First-principles data

Crystal	Case	Functional	Remark	Initial-state O 1s core-level binding energy shift relative to the O average in the defect-free film [eV]	O 1s binding energy shift without final-state effects, relative to the same atom in the absence of the defect [eV]
a-InGaZnO (In:Ga:Zn = 2:1:3)	O atom (bonded to 1 In and 2 Zn; to 2 In and 2 Zn without the defect; 3.11 Å from the defect) at an O vacancy holding two H (charge +2; as one H on metal and a hydroxyl; the missing O was bonded to 1 In and 3 Zn; nearest metals Zn at 1.7 Å, Zn at 2.2 Å, Zn at 2.2 Å, In at 2.5 Å and Zn at 3.0 Å)	DFT (r2SCAN)	not checked against measurements; a learned potential made the glass; without the cell's charged background, about 0.2 eV higher per unit of positive charge; with the core hole its sign may differ	0.09	0.15
InGaZnO4 in the amorphous phase	O atom (bonded to 1 In, 2 Ga and 1 Zn; 3.50 Å from the defect) at interstitial H (charge +1; as a hydroxyl; nearest metals Zn at 2.2 Å, Zn at 2.4 Å, Zn at 2.7 Å, In at 2.7 Å and In at 2.9 Å)	DFT (r2SCAN)	not checked against measurements; a learned potential made the glass; without the cell's charged background, about 0.2 eV higher per unit of positive charge; with the core hole its sign may differ	0.20	0.45
a-InGaZnO (In:Ga:Zn = 2:1:1)	O atom (bonded to 3 In and 1 Ga; 2.90 Å from the defect) at an O vacancy holding one H (charge +1; as H on metal; the missing O was bonded to 4 In; nearest metals In at 2.0 Å, In at 2.3 Å, In at 2.5 Å, In at 2.7 Å and In at 3.6 Å)	DFT (r2SCAN)	not checked against measurements; a learned potential made the glass; without the cell's charged background, about 0.2 eV higher per unit of positive charge; with the core hole its sign may differ	0.34	0.11
amorphous In-Ga-Zn oxide (In:Ga:Zn = 1:1:2)	O atom (bonded to 1 Ga and 3 Zn; 2.99 Å from the defect) at an O vacancy holding one H (charge +1; as H on metal; the missing O was bonded to 1 In, 1 Ga and 2 Zn; nearest metals Zn at 2.0 Å, Zn at 2.0 Å, In at 2.2 Å, Ga at 2.5 Å and Zn at 3.4 Å)	DFT (r2SCAN)	not checked against measurements; a learned potential made the glass; without the cell's charged background, about 0.2 eV higher per unit of positive charge; with the core hole its sign may differ	0.58	0.18
amorphous In2O3	O atom (bonded to 4 In; 3.58 Å from the defect) at interstitial H (charge +1; as a hydroxyl; nearest metals In at 2.4 Å, In at 2.4 Å, In at 2.8 Å, In at 2.9 Å and In at 3.3 Å)	DFT (r2SCAN)	not checked against measurements; a learned potential made the glass; without the cell's charged background, about 0.2 eV higher per unit of positive charge; with the core hole its sign may differ	0.44	-0.04
a-In-Zn-O (cation ratio In:Zn = 1:5)	O atom (bonded to 1 In and 3 Zn; 3.87 Å from the defect) at an O vacancy (charge +2; the missing O was bonded to 4 Zn; nearest metals Zn at 1.9 Å, Zn at 2.3 Å, Zn at 2.3 Å, Zn at 2.6 Å and Zn at 3.1 Å)	DFT (r2SCAN)	not checked against measurements; a learned potential made the glass; without the cell's charged background, about 0.2 eV higher per unit of positive charge; with the core hole its sign may differ	-0.42	-0.23
amorphous In-Zn oxide (In:Zn = 5:1)	O atom (bonded to 4 In and 1 Zn; 3.44 Å from the defect) at an O vacancy holding two H (charge +2; as one H on metal and a hydroxyl; the missing O was bonded to 4 In and 1 Zn; nearest metals Zn at 2.0 Å, In at 2.3 Å, In at 2.6 Å, In at 2.7 Å and In at 2.8 Å)	DFT (r2SCAN)	not checked against measurements; a learned potential made the glass; without the cell's charged background, about 0.2 eV higher per unit of positive charge; with the core hole its sign may differ	-0.24	0.12
amorphous Ga2O3	O atom (bonded to 3 Ga; 2.94 Å from the defect) at an O vacancy (charge 0; the missing O was bonded to 3 Ga; nearest metals Ga at 1.3 Å, Ga at 1.7 Å, Ga at 3.0 Å, Ga at 3.2 Å and Ga at 3.3 Å)	DFT (r2SCAN)	not checked against measurements; a learned potential made the glass; includes a lasting rearrangement of the glass; with the core hole its sign may differ	0.64	0.35
amorphous In-Ga oxide (In:Ga = 1:1)	O atom (bonded to 1 In and 2 Ga; 2.96 Å from the defect) at an O vacancy holding two H (charge +2; as one H on metal and a hydroxyl; the missing O was bonded to 1 In and 2 Ga; nearest metals Ga at 1.6 Å, In at 2.1 Å, Ga at 2.7 Å, Ga at 3.0 Å and In at 3.2 Å)	DFT (r2SCAN)	not checked against measurements; a learned potential made the glass; without the cell's charged background, about 0.2 eV higher per unit of positive charge; with the core hole its sign may differ	-0.22	0.14
amorphous In-Zn oxide (In:Zn = 1:3)	O atom (bonded to 2 In and 2 Zn; 2.88 Å from the defect) at an O vacancy holding one H (charge +1; as H on metal; the missing O was bonded to 1 In and 3 Zn; nearest metals Zn at 1.9 Å, Zn at 1.9 Å, Zn at 2.5 Å, In at 2.7 Å and In at 3.3 Å)	DFT (r2SCAN)	not checked against measurements; a learned potential made the glass; the structure isn't a minimum in HSE06; without the cell's charged background, about 0.2 eV higher per unit of positive charge; with the core hole its sign may differ	0.32	0.14
a-InGaZnO (In:Ga:Zn = 5:1:3)	O atom (bonded to 2 In and 2 Zn; 3.07 Å from the defect) at an O vacancy holding one H (charge +1; as H on metal; the missing O was bonded to 3 In and 1 Zn; nearest metals Zn at 1.6 Å, In at 2.1 Å, In at 2.6 Å, Zn at 3.0 Å and In at 3.0 Å)	DFT (r2SCAN)	not checked against measurements; a learned potential made the glass; without the cell's charged background, about 0.2 eV higher per unit of positive charge; with the core hole its sign may differ	-0.30	-0.28
amorphous In-Ga-Zn oxide (In:Ga:Zn = 1:3:2)	O atom (bonded to 3 Ga; to 3 Ga and 1 Zn without the defect; 3.94 Å from the defect) at interstitial H (charge -1; as H on metal; nearest metals Zn at 1.9 Å, In at 1.9 Å, Ga at 2.6 Å, In at 2.8 Å and Zn at 2.8 Å)	DFT (r2SCAN)	not checked against measurements; a learned potential made the glass; usually not the lowest form at this charge; includes a lasting rearrangement of the glass; without the cell's charged background, about 0.2 eV higher per unit of positive charge; with the core hole its sign may differ	-0.06	0.01